{"compound": "a Ge dangling bond (backed by two Ge and one O) near the interface of Al2O3 on Ge(001)", "system": "0.9 Å into the Ge from interface 1, the upper (001) face of Ge against Al2O3, total charge -1, reaction: Ge-H + H in a bond of the channel → bare Ge + H2", "method": "HISS", "remark": "one path at one site in one model; the reactants have a lower arrangement; not checked against measurements", "energy of the initial state relative to the neutral dangling bond alone, H2 in the gas and an electron at the conduction edge of Ge [eV]": 0.41}